crystal & symmetry & theory & result \\
\hline
Zn3CoHf4 & P4/mmm & r2SCAN & Co magnetic moment 1.58 μB \\
TcCu2CsCl8 & C2/m & r2SCAN+U+rVV10 & Cu magnetic moment -0.22 μB; Tc magnetic moment 1.97 μB \\
MgHfFe4 & F-43m & r2SCAN & Mg magnetic moment -0.17 μB; Hf magnetic moment -0.63 μB; Fe magnetic moment 2.49 μB \\
AuAgMn & I4mm & r2SCAN & Mn magnetic moment 4.16 μB; Au magnetic moment 0.05 μB \\